Calculated properties

LDA gives the (010) surface of HfZrO4 in Pmmn (3.6 Å film) a calculated bandgap of 3.49 eV.